Computed values

ZrCp(NMe2)3 adsorbed on bare rutile SnO2(110), coverage 0.78 per nm², intact by r2SCAN+rVV10 (remark: partly dissociated, with a bond stretched by over 18%) => d_min(N_ads-Sn_surf) 2.25 Å, d_min(Zr_ads-O_surf) 2.13 Å, largest change in Zr-N bond length on adsorption 0.473 Å, largest change in Zr-C bond length on adsorption 0.090 Å, largest change in C-N bond length on adsorption -0.063 Å